DFT results

compound  space group  case  theory  remark  defect formation energy [eV]  experiment
trigonal ordered MoS0.5Se1.5  P3m1, trigonal  neutral interstitial F (F(i)), 24-atom cell, from the pure elements  PBEsol  doubtful: it includes the strain energy of another functional's geometry  -0.27  -
trigonal aluminum copper indium oxide (AlCu2InO4)  P-3m1, trigonal  neutral In vacancy defect (Vac(In)), 32-atom cell, from the pure elements  r²SCAN  doubtful: it includes the strain energy of another functional's geometry  5.89  -
trigonal ordered Mg0.5Cd0.5Te  P3m1, trigonal  neutral Mg vacancy defect (Vac(Mg)), 36-atom cell, from the pure elements  PBEsol  doubtful  3.69  -
trigonal S2Se4Sn3  P3m1, trigonal  neutral S vacancy defect (Vac(S)) (site 1 of 2), 36-atom cell, from the pure elements  PBE+D3(BJ)  doubtful  1.57  -
TiWAl6  P4/mmm  neutral W-on-Ti antisite, 32-atom cell, from the pure elements  MACE-MPA-0 (machine-learned potential)  -  0.90  -
orthorhombic CGeSi2  Pmm2, orthorhombic  neutral Ge vacancy defect (Vac(Ge)), 32-atom cell, from the pure elements  PBE  -  0.25  -
hexagonal Bi-Cu compound BiCu  P63/mmc, hexagonal  neutral Cu-on-Bi antisite (Cu(Bi)), 32-atom cell, Bi-rich  r²SCAN  doubtful  0.54  -
diamond-cubic germanium  Fd-3m, cubic  neutral monovacancy (Vac(Ge)), 32-atom cell, from the pure elements  MACE-MPA-0 (machine-learned potential)  -  1.77  Ge (Fd-3m): vacancy formation energy = 2 eV (from quenched-in acceptor attributed to vacancy, quenching)
Mg3H4O5  P-3m1  neutral Mg vacancy (site 2 of 2), 48-atom cell, from the pure elements  rev-vdW-DF2  -  9.76  -
rhombohedral ordered In0.5Ga0.5As  R3m, rhombohedral  neutral As-on-In antisite (As(In)) (site 2 of 2), 32-atom cell, from the pure elements  PW91  doubtful: it includes the strain energy of another functional's geometry  1.38  -
tetragonal zirconium copper selenide (Zr2CuSe4)  I41/amd, tetragonal  neutral Cu-on-Se antisite (Cu(Se)), 28-atom cell, from the pure elements  PBE  doubtful: it includes the strain energy of another functional's geometry  4.00  -
rhombohedral Ca2IN  R-3m, rhombohedral  neutral I vacancy defect (Vac(I)), 28-atom cell, from the pure elements  PBE  doubtful: it includes the strain energy of another functional's geometry  2.74  -
rhombohedral Cr2O3 (chromia)  R-3c, rhombohedral  neutral Cr vacancy defect (Vac(Cr)), 40-atom cell, Cr-rich  r2SCAN+rVV10  doubtful: it includes the strain energy of another functional's geometry  6.27  -
orthorhombic ordered Ge0.25Si0.75O2  Cmmm, orthorhombic  neutral O vacancy defect (Vac(O)) (site 1 of 3), 24-atom cell, from the pure elements  PBEsol  -  4.95  -
trigonal ordered Sn0.25Ge0.75  P3m1, trigonal  neutral Ge-on-Sn antisite (Ge(Sn)) (site 2 of 2), 32-atom cell, Sn-rich  PET-OMat-S (machine-learned potential)  -  -0.14  -
tetragonal CdAs2 (cadmium diarsenide)  I4122, tetragonal  neutral native Cd interstitial (Cd(i)), 24-atom cell, As-rich  rev-vdW-DF2  doubtful: it includes the strain energy of another functional's geometry  0.88  -
Pb3S2Se  I4/mmm  neutral Se vacancy, 30-atom cell, from the pure elements  PET-OMat-S (machine-learned potential)  -  2.10  -
monoclinic As2Ga2In3P3  Cm, monoclinic  neutral As vacancy defect (Vac(As)) (next to 3 Ga and 1 In), 30-atom cell, from the pure elements  r²SCAN  -  3.54  -
TaNbTiN3  P3  neutral Ta vacancy, 36-atom cell, from the pure elements  RPBE  doubtful: it includes the strain energy of another functional's geometry  4.95  -
Hf3ZrO8  I-42m  neutral Hf vacancy (site 2 of 2), 24-atom cell, from the pure elements  MACE-MPA-0 (machine-learned potential)  -  15.92  -
orthorhombic Al3As2InPSb  Amm2, orthorhombic  neutral In-on-Al antisite (In(Al)) (next to 2 As, 2 P and 2 Sb), 32-atom cell, from the pure elements  PBEsol  -  0.76  -
orthorhombic ordered NbAs0.5P0.5  Imm2, orthorhombic  neutral Nb vacancy defect (Vac(Nb)) (next to 2 As and 4 P), under -0.75% of biaxial strain in the (001) plane ({001} on the underlying tetragonal axes), 36-atom cell, from the pure elements  PBEsol  -  4.36  -
Si3CGe2  P3m1  neutral Ge vacancy (site 2 of 2), 24-atom cell, from the pure elements  PBE  doubtful: it includes the strain energy of another functional's geometry  1.24  -
rhombohedral lithium gold gallium arsenide (Li4Au2GaAs)  R3m, rhombohedral  neutral Au-on-Li antisite (Au(Li)) (next to 3 As, 4 Au, 3 Ga and 4 Li), 32-atom cell, from the pure elements  PET-OMAD-S (machine-learned potential)  -  0.76  -